DFT results

bare rutile TiO2(110), surface Ti atom (bonded to 5 O, and to O of the adsorbate; 1.3 Å below the adsorbate-free surface's top heavy atom; one of 2 alike) beside reacted acetic acid (split into C2H3O2 (on Ti) and H (on O)), coverage 0.87 per nm²
functional: r2SCAN ΔSCF on r2SCAN+rVV10 geometries
remark: other products may be lower; less sure for a transition metal in a compound
initial-state component of the Ti 2p3/2 binding energy shift with respect to the substrate line: 0.19 eV